Formula & System & Method & Remark & Result \\
\hline
a-SiO₂ (4.1 OH/nm²) & O atom (in CH5OSi; bonded to H and Si; accepting an H bond from O) of the adsorbed product of the step O-SiHMe(OEt)* + H2O → O-SiHMe(OH)* + EtOH (earlier: SiHMe(OEt)2 binds at O-H and loses OEt as EtOH), surface coverage 0.69 nm⁻² & PBEsol ΔSCF on r²SCAN+rVV10 geometries & its lab check passed, but had no case like this; one small patch, and a learned potential made the glass; the surface is metastable, as it has a lower form; the product may have lower forms & BE(O 1s) relative to E_vac of the surface prior to adsorption (single-line experimental calibration) 538.69 eV; O 1s BE shift from the substrate signal 0.52 eV \\
clean monoclinic HfO₂(1̄11) slab & surface O atom (bonded to 3 Hf, and to Ti of the adsorbate; 1.1 Å below the adsorbate-free surface's top heavy atom) beside the adsorbed product of the step Ti(OiPr)4 → Ti(OiPr)3* + OiPr*, surface coverage 0.76 nm⁻² & r²SCAN ΔSCF on r²SCAN+rVV10 geometries & its lab check passed, but had no case like this; the product may have lower forms & BE(O 1s) relative to E_vac of the surface prior to adsorption (single-line experimental calibration) 535.49 eV; O 1s BE shift from the substrate signal 0.01 eV; initial-state component of the O 1s binding energy shift with respect to the substrate line -0.03 eV; O 1s XPS shift due to final-state effects, measured from the substrate's own peak 0.04 eV \\